Calculated properties

| Formula | Symmetry | System | Functional | Remark | Result |
|---|---|---|---|---|---|
| ordered Ge0.25Si0.75O2 | Cmmm, no. 65 | under uniaxial strain of -2.25% in the [010] direction | PET-OMat-S (machine-learned potential) | - | total energy per atom referenced to zero strain 6.762 meV per atom; tension-positive uniaxial stress -11.69 GPa |
| TaNbCN | P6_3mc, no. 186 | -0.8% equibiaxial strain in (0001) | PET-OMat-S (machine-learned potential) | - | total energy per atom referenced to zero strain 2.275 meV per atom; half-trace of the in-plane stress tensor (compression negative) -4.015 GPa |
| GaAlNP | P3m1, no. 156 | +1.6% equibiaxial strain in (0001) | PBE+D3(BJ) | - | total energy per atom referenced to zero strain 5.432 meV per atom; half-trace of the in-plane stress tensor (compression negative) 3.549 GPa |
| ordered Ta0.5Nb0.5Al5 | P312, no. 149 | +2.25% equibiaxial strain in (0001) | PET-OMAD-S (machine-learned potential) | - | total energy per atom referenced to zero strain 9.135 meV per atom; half-trace of the in-plane stress tensor (compression negative) 3.801 GPa |
| BYNO (Ba2YNbO6) | Fm-3m, no. 225 | under uniaxial strain of -1.5% in the [111] direction | DFT (PBEsol) | - | total energy per atom referenced to zero strain 1.903 meV per atom; tension-positive uniaxial stress -2.689 GPa |
| WSSe | - | sheet, +1% biaxial strain in its plane | DFT (PBEsol) | - | total energy per atom referenced to zero strain 2.833 meV per atom; average in-plane stress (tensile positive) 1.627 N/m |
| zinc-blende Si0.5Ge0.5 | - | -0.8% equibiaxial strain in (110) | DFT (PBEsol) | - | total energy per atom referenced to zero strain 1.683 meV per atom; half-trace of the in-plane stress tensor (compression negative) -1.522 GPa |
| TaWN2 | Pmm2 | +3% biaxial strain in the (010) plane, other dimensions held | PET-OMat-S (machine-learned potential) | - | total energy per atom referenced to zero strain 46.46 meV per atom; half-trace of the in-plane stress tensor (compression negative) 21.74 GPa |
| CoPtGeSi | Pm, no. 6 | +1.5% equibiaxial strain in (001) | PET-OMat-S (machine-learned potential) | - | total energy per atom referenced to zero strain 4.944 meV per atom; half-trace of the in-plane stress tensor (compression negative) 3.649 GPa |
| ordered Sn0.25Ge0.25Si0.5O2 | Pm, no. 6 | -1% equibiaxial strain in (001) | rigid-ion Morse (force field) | - | total energy per atom referenced to zero strain 2.741 meV per atom; half-trace of the in-plane stress tensor (compression negative) -4.642 GPa |
| ordered Sr0.5Ca0.5O | R-3m, no. 166 | under uniaxial strain of +1.2% in the [0001] direction | MACE-MPA-0 (machine-learned potential) | - | total energy per atom referenced to zero strain 1.134 meV per atom; tension-positive uniaxial stress 1.925 GPa |
| Bi-IV | Cmce | +0.5% biaxial strain in the (100) plane | DFT (PBEsol) | doubtful | total energy per atom referenced to zero strain 0.377 meV per atom |
| TlInN2 | P3m1, no. 156 | biaxially strained by +2% in the (10-10) plane, cell otherwise fixed | DFT (PBE) | - | total energy per atom referenced to zero strain 9.512 meV per atom; half-trace of the in-plane stress tensor (compression negative) 4.100 GPa |
| ZrTiWSi6 | P2, no. 3 | -1.5% equibiaxial strain in (001) | PET-OMAD-S (machine-learned potential) | - | total energy per atom referenced to zero strain 7.764 meV per atom; half-trace of the in-plane stress tensor (compression negative) -5.900 GPa |
| boron nitride (BN) | P-6m2, no. 187 | -2.4% equibiaxial strain in (0001) | rev-vdW-DF2 | - | total energy per atom referenced to zero strain 37.26 meV per atom; half-trace of the in-plane stress tensor (compression negative) -29.46 GPa |
| GaBP2 | P3m1, no. 156 | under uniaxial strain of -1% in the [0001] direction | SCAN | - | total energy per atom referenced to zero strain 1.668 meV per atom; tension-positive uniaxial stress -3.182 GPa |
| TiGeSi2N4O2 | P1 | -2.4% uniaxial strain along [010] | DFT (PBEsol) | - | total energy per atom referenced to zero strain 3.918 meV per atom; tension-positive uniaxial stress -3.760 GPa |
| silver bismuth sulfide (AgBiS2) | R-3m, no. 166 | under uniaxial strain of +3.6% in the [11-20] direction, other dimensions fixed | CHGNet 0.3.0+D3(BJ) (machine-learned potential) | - | total energy per atom referenced to zero strain 4.545 meV per atom; tension-positive uniaxial stress 1.748 GPa |
| ThAu | Cmcm, no. 63 | +1% equibiaxial strain in (001) | MACE-MPA-0 (machine-learned potential) | - | total energy per atom referenced to zero strain 1.258 meV per atom; half-trace of the in-plane stress tensor (compression negative) 0.751 GPa |
| lead hafnate (PbHfO3) | Amm2, no. 38 | -1.2% equibiaxial strain in (100) | MACE-MPA-0 (machine-learned potential) | - | total energy per atom referenced to zero strain 3.918 meV per atom; half-trace of the in-plane stress tensor (compression negative) -3.688 GPa |
| tetragonal lithium indium oxide | - | under uniaxial strain of -2% in the [001] direction | PET-OMAD-S (machine-learned potential) | - | total energy per atom referenced to zero strain 1.026 meV per atom; tension-positive uniaxial stress -1.362 GPa |
| ordered Ga0.5Al0.5N | Cm, no. 8 | biaxially strained by +2% in the (100) plane, cell otherwise fixed | PET-OMat-S (machine-learned potential) | - | total energy per atom referenced to zero strain 11.66 meV per atom; half-trace of the in-plane stress tensor (compression negative) 8.013 GPa |
| alpha-TiNBr | Pmmn | -1.5% uniaxial strain along [001] | PBE+D3(BJ) | - | total energy per atom referenced to zero strain 0.516 meV per atom; tension-positive uniaxial stress -0.526 GPa |
| Ti4MoC5 | R-3m | +1.5% uniaxial strain along [0001], other dimensions held | GFN1-xTB (tight binding) | - | total energy per atom referenced to zero strain 2.569 meV per atom; tension-positive uniaxial stress 5.276 GPa |
| ZrSnO4 | Cmmm | -3% biaxial strain in the (010) plane | DFT (PBE) | - | total energy per atom referenced to zero strain 41.10 meV per atom; half-trace of the in-plane stress tensor (compression negative) -18.10 GPa |
| antiperovskite Ti3InN | - | under uniaxial strain of +1.5% in the [110] direction | SevenNet-0+D3(BJ) (machine-learned potential) | - | total energy per atom referenced to zero strain 1.523 meV per atom; tension-positive uniaxial stress 2.260 GPa |
| sodium lanthanum titanate (NaLaTi2O6) | I-42m, no. 121 | under uniaxial strain of -0.75% in the [001] direction | SevenNet-0 (machine-learned potential) | - | total energy per atom referenced to zero strain 0.521 meV per atom; tension-positive uniaxial stress -1.909 GPa |
| Mn2PtNi5 | Cmmm, no. 65 | under uniaxial strain of +1% in the [100] direction | PET-OMat-S (machine-learned potential) | - | total energy per atom referenced to zero strain 0.539 meV per atom; tension-positive uniaxial stress 1.468 GPa |
| Fe2Co2PdNi3 | Pmm2, no. 25 | biaxially strained by +3% in the (001) plane, cell otherwise fixed | DFT (PBEsol) | doubtful | total energy per atom referenced to zero strain 27.07 meV per atom |
| ordered Ge0.1Si0.9 | Cm, no. 8 | under uniaxial strain of +2% in the [010] direction, other dimensions fixed | Tersoff (force field) | - | total energy per atom referenced to zero strain 4.385 meV per atom; tension-positive uniaxial stress 3.430 GPa |
| In6PAs5 | P3m1, no. 156 | -1.2% equibiaxial strain in (0001) | PET-OMAD-S (machine-learned potential) | - | total energy per atom referenced to zero strain 2.818 meV per atom; half-trace of the in-plane stress tensor (compression negative) -1.389 GPa |
| Mg2AsCl | P3m1 | +1.2% biaxial strain in the (0001) plane | DFT (PBE) | - | total energy per atom referenced to zero strain 1.731 meV per atom; half-trace of the in-plane stress tensor (compression negative) 1.151 GPa |